Computed values

Calculations on Cr₄Al₃ (I4/mmm) with r²SCAN yield a resistivity–mean free path product along the worst axis of 80.5 ×10⁻¹⁶ Ω m².
With r²SCAN, we obtain for Co3Pt (I4/mmm) a resistivity–mean free path product along the worst axis of 7.75 ×10⁻¹⁶ Ω m² and a current spin polarisation P of 47 %.
Calculations on Ca₂PtB₁₀ (Pbam) with r²SCAN yield a resistivity–mean free path product along the worst axis of 275 ×10⁻¹⁶ Ω m².
With r²SCAN, we obtain for Ti₃Pd₄Zn₂ (C2/m) a resistivity–mean free path product along the worst axis of 55.7 ×10⁻¹⁶ Ω m².
Calculations on Sc₄Co₂RuGa (R-3m) with r²SCAN yield a resistivity–mean free path product along the worst axis of 48.1 ×10⁻¹⁶ Ω m².
Calculations on ordered CoGa₀.₅Al₀.₅ (P4/mmm) with r²SCAN yield a resistivity–mean free path product along the worst axis of 30.5 ×10⁻¹⁶ Ω m².
With r²SCAN, we obtain for Y₃Ga₄Ge₂ (C2/m) a resistivity–mean free path product along the worst axis of 25.5 ×10⁻¹⁶ Ω m².
With r²SCAN, we obtain for ScZr₆In (P-6m2) a resistivity–mean free path product along the worst axis of 60.0 ×10⁻¹⁶ Ω m².
With r²SCAN, we obtain for Ce₂Ni₅B₄ (C2/m) a resistivity–mean free path product along the worst axis of 33.2 ×10⁻¹⁶ Ω m².
Calculations on WNiPt₂ (Pmmm) with r²SCAN yield a resistivity–mean free path product along the worst axis of 10.7 ×10⁻¹⁶ Ω m².
Calculations on CaY₂Si₆ (P6/mmm) with r²SCAN yield a resistivity–mean free path product along the worst axis of 18.5 ×10⁻¹⁶ Ω m².
Calculations on Ag₄GeSb₃Te₈ (R-3m) with r²SCAN+rVV10 yield a resistivity–mean free path product along the worst axis of 31.5 ×10⁻¹⁶ Ω m².
With r²SCAN, we obtain for Pd₈AuSe₂ (Cm) a resistivity–mean free path product along the worst axis of 20.0 ×10⁻¹⁶ Ω m².
With r²SCAN+rVV10, we obtain for Sr₂Rh₃AuBi₄ (P-4m2) a resistivity–mean free path product along the worst axis of 50.4 ×10⁻¹⁶ Ω m².
Calculations on HoCo₃Cu₂ (P6/mmm) with r²SCAN yield a resistivity–mean free path product along the worst axis of 18.6 ×10⁻¹⁶ Ω m².
With r²SCAN, we obtain for ScHf5Zr6 (Cmmm) a resistivity–mean free path product along the worst axis of 10.4 ×10⁻¹⁶ Ω m².
Calculations on SmRu₄B₄ (I4₁/acd) with r²SCAN yield a resistivity–mean free path product along the worst axis of 28.3 ×10⁻¹⁶ Ω m².
With r²SCAN, we obtain for La₂NiIr₄Sn₃ (P-4m2) a resistivity–mean free path product along the worst axis of 124 ×10⁻¹⁶ Ω m².
Calculations on HoV6Sn6 (P6/mmm) with r²SCAN yield a resistivity–mean free path product along the worst axis of 54.9 ×10⁻¹⁶ Ω m².
With r²SCAN, we obtain for LaYCo₂Si₄ (Amm2) a resistivity–mean free path product along the worst axis of 45.0 ×10⁻¹⁶ Ω m².
Calculations on Ba₈AgAu₂P (P2/m) with r²SCAN yield a resistivity–mean free path product along the worst axis of 83.6 ×10⁻¹⁶ Ω m² and a current spin polarisation P of -7 %.
With r²SCAN, we obtain for barium iridate (C2/c) a resistivity–mean free path product along the worst axis of 87.1 ×10⁻¹⁶ Ω m² and a current spin polarisation P of -89 %.
With r²SCAN, we obtain for La₃Cu₂ (P4/mbm) a resistivity–mean free path product along the worst axis of 18.4 ×10⁻¹⁶ Ω m².
With r²SCAN+rVV10, we obtain for TaSeS (R3m) a resistivity–mean free path product along the worst axis of 544 ×10⁻¹⁶ Ω m² and a current spin polarisation P of 8 %.